Calculated properties

crystal; system; functional; remark; result
indium gallium oxide (amorphous, 1 In per 1 Ga); "In atom (with a share of the trapped electrons; neighbours O at 2.11, 2.20, 2.27 and 2.41 Å; nearest metal In at 2.93 Å; 3.32 Å from the defect) at interstitial H (charge -1; as a hydroxyl; nearest metals Ga at 2.5 Å, In at 2.6 Å, Ga at 2.8 Å, In at 3.2 Å and In at 3.3 Å)"; r²SCAN; "not checked against measurements; a learned potential made the glass; metals trap two of the electrons, and in HSE06 such forms are almost never as stable as charge +1; without the cell's charged background, about 0.2 eV higher per unit of positive charge; with the core hole its sign may differ"; "initial-state In 1s binding energy relative to the average for indium in the defect-free film 0.31 eV; initial-state In 1s core-level binding energy shift relative to the same atom in the defect-free structure 0.40 eV"
HCl on a Si(100)-(2×1) slab whose dimer atoms each carry one H; coverage 0.85 per nm², intact; r²SCAN+rVV10; -; "d_min(H_ads···H_surf), nonbonded 1.80 Å; largest adsorption-induced change in Cl-H bond length 0.012 Å"